Computed values

A C atom (bonded to H, O and 2 C; one of 4 alike) of intact adsorbed Hf(OiPr)4 on α-cristobalite SiO2(101) surface with 4.9 single silanol groups per nm² (adsorbed at an areal density of 0.61/nm²) was studied in PBEsol ΔSCF on r2SCAN+rVV10 geometries (remark: its lab check passed, but had no case like this; at best metastable, as a reacted form is lower), where its C 1s XPS binding energy referred to the vacuum level of the surface before adsorption and calibrated to a single measured peak equals 291.64 eV.